Simulation summary

(001)-oriented Si with an otherwise H-saturated 2×1 surface reconstruction, reaction Ga(CH3)2* + H* → GaCH3* + CH4(g) (elimination from an adsorbed fragment; the group's CH3 leaves with the other site's H, and its Ga atom bonds to that site) at the two atoms of one dimer (Si-Ga(CH3)2 and Si-H), cell area 2.36 nm² | transition-state theory on rev-vdW-DF2//r2SCAN+rVV10 (remark: not checked against measurements) | log10 of the rate constant of crossing the barrier in s⁻¹ (400 °C): -0.8 | log10 of the rate constant of crossing the barrier in s⁻¹ (600 °C): 2.3 | log10 of the rate constant of crossing the barrier in s⁻¹ (800 °C): 4.2 | log10 of the rate constant of crossing the barrier in s⁻¹ (1000 °C): 5.6
AlN, Pt substituting for Al (Pt_Al), charge -1, spin 1, about Cs symmetry, nucleus: Pt with 4 N at 2.11 to 2.17 Å, part of the defect and with the most spin | PBEsol on HSE06 geometries (remark: transition-metal guests' couplings missed their lab check; much of the isotropic part may be the PAW potential's error; the orbital term is left out, and may be large) | isotropic ¹⁹⁵Pt hyperfine coupling a: -428 MHz
wurtzite GaN [P63mc], B on Ga's site next to Mn on Ga's site, charge 0, spin 2, about C1 symmetry, nucleus: Ga with 4 N at 1.93 to 1.96 Å, 3.28 Å from the atom with the most spin | DD-PBE0 on HSE06 geometries | quadrupole coupling eQVzz/h of ⁶⁹Ga: 2.05 MHz | net spin on the atom (in its Voronoi cell): 0.011 electrons
reaction AlH(CH₃)₂* → AlH(CH₃)* + CH₃* on the Al/Ni termination of NiAl(110) precovered by Cp at 2.4 per nm², supercell area of 1.64 nm² | harmonic transition-state theory on rev-vdW-DF2 (remark: this method missed its lab check on clean surfaces' barriers; the layer rearranges into a higher form than its reference, and a lower one may exist; the search may have missed a lower arrangement of the layer) | log10 of the forward rate constant in s⁻¹ (200 °C): 6.2 | log10 of the forward rate constant in s⁻¹ (300 °C): 7.3 | log10 of the forward rate constant in s⁻¹ (400 °C): 8.2
reaction IrCl(CO)3* → Ir(CO)3* + Cl* on Si-terminated IrSi(011) (axes b < a < c) precovered with 3.8 N(CH3)2 per nm², supercell area of 1.57 nm² | rev-vdW-DF2 (remark: this method missed its lab check on clean surfaces' barriers; it binds differently on the clean surface) | energy of the transition state less that on the clean surface, both relative to the gas: 0.41 eV
the aqueous cleavage of the Si-Si bond of SiH2(OH)-SiH3 (a cluster model of silicon) by NH2O⁻, 3 further explicit waters, etchant at 1 mol/L, associative path | LC-ωPBE-D3(BJ)/SMD//B3LYP-D4 (remark: this method missed its lab check) | Gibbs energy of the product complex relative to the separated reactants (25 °C): -94.3 kJ/mol
amorphous phase of In-Ga-Zn-O with 3:1:2 cation stoichiometry, H atom (neighbours Zn at 1.84 Å (which has 3 O), Zn at 1.88 Å (3 O), In at 2.08 Å (5 O); nearest O at 2.89 and 3.02 Å) at an O vacancy holding two H (charge +2; as one H on metal and a hydroxyl; the missing O was bonded to 1 In and 2 Zn; nearest metals Zn at 1.9 Å, Zn at 2.0 Å, In at 2.1 Å, In at 3.3 Å and Ga at 3.4 Å) | LAK on r2SCAN geometries (remark: such values missed their lab check, which had only other elements; a learned potential made the glass) | quadrupole coupling C_Q of ²H: -0.031 MHz | field-gradient asymmetry η: 0.48
single P atom adsorbed on clean RuAl(110) | r2SCAN+rVV10 (remark: not checked against measurements; the program warned about an electronic state; the slab's magnetism may be an artefact) | adsorption energy from the free atom (negative if bound): -5.557 eV
polar orthorhombic (Pca21) Hf0.25Zr0.75O2 with Mg on 6.25% of the cation sites and compensating vacancies on 3.12% of the O sites, stress-free, one quasi-random Zr23Hf7Mg2O62 cell | r2SCAN+rVV10 (remark: not checked against measurements) | calculated band gap (counting any defect levels): 4.17 eV
Mo(CH₂CHCHCH₂)₃* dissociation to Mo(CH₂CHCHCH₂)₂(CH₂CHCHCH)* + H* on CH₂CHCHCH₂/Mo(110) with 1.7 CH₂CHCHCH₂ species/nm², supercell area of 1.75 nm² | optB88-vdW//rev-vdW-DF2 (remark: the same calculation in rev-vdW-DF2 missed its lab check on clean surfaces' barriers; the clean surface was searched harder than the layer) | energy of the transition state less that on the clean surface, both relative to the gas: 2.49 eV
non-crystalline In-Ga oxide of metal composition In:Ga = 2:1, In atom (neighbours O at 2.06, 2.07, 2.29 and 2.39 Å; H at 1.72 Å; nearest metal In at 3.17 Å; 1.72 Å from the defect) at an O vacancy holding two H (charge 0; as two H on metals; the missing O was bonded to 2 In and 1 Ga; nearest metals Ga at 1.9 Å, In at 2.0 Å, In at 2.1 Å, In at 3.4 Å and In at 3.8 Å) | HSE06 on r2SCAN geometries (remark: such values missed their lab check, which had only other elements; a learned potential made the glass; the structure isn't a minimum in HSE06; includes a lasting rearrangement of the glass) | quadrupole coupling C_Q of ¹¹⁵In: -439 MHz | field-gradient asymmetry η: 0.69
m-HfO₂, Y-Mg pair (Y_Hf–Mg_Hf), charge 0, spin 1/2, about C1 symmetry, nucleus: Hf with 7 O at 2.09 to 2.26 Å, 3.1 Å from the atom with the most spin | HSE06 hybrid DFT (remark: the isotropic part lacks core polarization) | principal ¹⁷⁷Hf hyperfine value (smallest in size): -6.35 MHz | principal ¹⁷⁷Hf hyperfine value (middle in size): -7.16 MHz | principal ¹⁷⁷Hf hyperfine value (largest in size): -7.47 MHz